DFT results

* Rb₃Y₃TiSe₈ in #166: r²SCAN+rVV10 mean electron mass 2.20 electron masses
* RbEr₂Cu₃S₅ in #63: DFT-r2SCAN mean electron mass 0.67 electron masses